{"compound": "β-PbO2", "space_group": "P4_2/mnm, tetragonal", "method": "r²SCAN+U", "formation energy per atom [eV atom⁻¹]": -1.06, "expt.": "formation enthalpy = -277.4 kJ/mol (plattnerite, 298.15 K)"}
{"compound": "HgAl2S4", "space_group": "Pc", "method": "r²SCAN+rVV10", "formation energy per atom [eV atom⁻¹]": -0.98}